{"formula": "CsHS", "sg": "I4/m", "xc": "DFT-PBEsol", "remark": "without LO-TO splitting", "highest phonon wavenumber at q = 0 (without LO–TO splitting) [cm⁻¹]": 2322}
{"formula": "monoclinic TaLa2NaO6", "sg": "P21/c", "case": "biaxially strained by -2.4% in the (010) plane", "xc": "DFT-r2SCAN", "lowest zone-center optical phonon frequency (negative if imaginary) [cm⁻¹]": 66.49, "direction-averaged optical dielectric constant": 4.231, "polarization-averaged long-wavelength refractive index": 2.057}